near-interfacial V_O defect with one N atom added, a-HfO2 on a-SiO2, 1.2 Å from interface 1 on the amorphous HfO2 side
functional: HISS
remark: one site in one model; shallow levels aren't counted; the passivant doesn't stay bonded at the defect; includes a wider rearrangement of the stack; a more oxidized form may be more stable
equilibrium charge state for EF = E_VBM of a-HfO2: 5 e
charge state of lowest formation energy at the conduction band minimum of amorphous HfO2: -1 e